Computed values

crystal; space group; functional; magnetic moment [μB per atom]
Cr23C6-type Fe23B6; -; DFT (r2SCAN); 2.0
KWO8P2; P2_1/c, No. 14; r2SCAN+U; 0.1
Ba8Ag2Al intermetallic; Cm, No. 8; DFT (r2SCAN); 0.0
Mn2Rh3Pt3 intermetallic; Pmmm, No. 47; DFT (r2SCAN); 0.0